{"compound": "tetragonal Ge3 La1 Os1", "space_group": "I4mm, #107", "system": "substitutional Sn on the Ge site (6-fold site), 16.7% Sn substitution", "method": "HISS", "density of states within about 0.4 eV of the Fermi level [states/eV per atom]": 0.284}
{"compound": "tetragonal Ca2 Cu1 La1", "space_group": "P4mm, #99", "system": "substitutional Au on the Cu site, site fraction 1/8", "method": "r2SCAN", "density of states within about 0.4 eV of the Fermi level [states/eV per atom]": 1.048}
{"compound": "cubic Co3 Ga1", "space_group": "Fm-3m, #225", "system": "substitutional Pd on the Co site (next to 8 Co), site fraction 1/24", "method": "PBEsol", "density of states within about 0.4 eV of the Fermi level [states/eV per atom]": 1.200, "spin polarisation near the Fermi level [%]": -64.01, "net spin moment of the cell [μB]": 30.93, "largest spin moment on one atom [μB]": 1.735}
{"compound": "orthorhombic Cu1 Hf1 In1 O4", "space_group": "Pmc21, #26", "system": "neutral missing O atom (next to 2 Cu and 1 Hf), supercell size: 28 atoms", "method": "r2SCAN-L", "density of states within about 0.4 eV of the Fermi level [states/eV per atom]": 0.190}
{"compound": "ScHf2Al9", "space_group": "P4/mmm", "method": "mBEEF", "density of states within about 0.4 eV of the Fermi level [states/eV per atom]": 0.354}
{"compound": "tetragonal Ga1 Ir2 Zn2", "space_group": "P4/mbm, #127", "method": "r2SCAN+SOC", "density of states within about 0.4 eV of the Fermi level [states/eV per atom]": 0.285}
{"compound": "orthorhombic Al10 Nb3 Ti3", "space_group": "Cmmm, #65", "system": "neutral missing Ti atom (next to 8 Al and 4 Ti), supercell size: 32 atoms", "method": "HISS", "density of states within about 0.4 eV of the Fermi level [states/eV per atom]": 0.353}
{"compound": "monoclinic C2 Hf4 Si1", "space_group": "P21/m, #11", "system": "substitutional Ge on the C site, site fraction 1/8", "method": "MS-B86bl", "density of states within about 0.4 eV of the Fermi level [states/eV per atom]": 0.407}
{"compound": "tetragonal As3 Au1 La2 Rh4", "space_group": "P-4m2, #115", "system": "neutral missing Rh atom (site 3 of 3), supercell size: 30 atoms", "method": "PBEsol", "density of states within about 0.4 eV of the Fermi level [states/eV per atom]": 0.609}
{"compound": "orthorhombic Al2 Rh1 Ru3 Ti2", "space_group": "Pmm2, #25", "method": "BLYP", "density of states within about 0.4 eV of the Fermi level [states/eV per atom]": 0.357}
{"compound": "hexagonal Se2 V1", "space_group": "P63/mmc, #194", "system": "neutral N in an interstitial position, supercell size: 36 atoms", "method": "r2SCAN+D3(BJ)", "density of states within about 0.4 eV of the Fermi level [states/eV per atom]": 0.419, "spin polarisation near the Fermi level [%]": 42.26, "net spin moment of the cell [μB]": 9.239, "largest spin moment on one atom [μB]": 1.228}
{"compound": "Ba2SbTe5", "space_group": "I4mm", "system": "Sn substituting for Sb, 1 in 4", "method": "PBEsol", "density of states within about 0.4 eV of the Fermi level [states/eV per atom]": 0.244}